formula & space group & case & theory & result \\
\hline
trigonal RaMnTeO$_{6}$ & P312 & neutral Ar at an interstitial site, supercell size: 27 atoms & DFT-HSE06 & theoretical largest gap near E$_{F}$ 3.683 eV; theoretical energy separation between the highest filled and lowest empty states 3.683 eV; total spin moment m$_{s}$ of the cell 9 Bohr magnetons; highest spin moment of any atom 2.752 Bohr magnetons \\
orthorhombic RbCdZrF$_{7}$ & Cmcm & - & HISS & theoretical largest gap near E$_{F}$ 8.632 eV; theoretical energy separation between the highest filled and lowest empty states 8.632 eV \\